{"compound": "Hf₂FeNi₉", "space_group": "P4/mmm", "method": "hybrid DFT (HSE06)", "N(E) within ~0.4 eV of EF [states/eV per atom]": 0.191, "electron spin polarization in an energy window around EF [%]": -15.46, "maximum local spin moment [μ_B]": 3.614}